First-principles data

Formula; Space group; System; Method; Remark; Result
β-silicon nitride; P63/m; carbon–vacancy defect pair (C_Si–V_N), charge 0, spin 1/2, on the N site with 3 Si at a mean 1.73 Å, about Cs symmetry, nucleus: N with 1 C at 1.46 Å and 2 Si at 1.76 to 1.78 Å, 1.46 Å from the atom with the most spin, mean of 2 alike; DFT-HSE06; the sign means little, as η is near 1; "¹⁴N nuclear quadrupole coupling constant -3.56 MHz; EFG asymmetry parameter η 0.93"
wurtzite aluminum nitride; P63mc; interstitial aluminum (Al_i), charge +2, spin 1/2, about C3v symmetry, nucleus: N with 4 Al at 1.88 to 1.90 Å, 2.71 Å from the atom with the most spin, mean of 3 alike; DD-PBE0 on HSE06 geometries; "this charge is never the stable one; the sign means little, as η is near 1"; ¹⁴N nuclear quadrupole coupling constant 0.21 MHz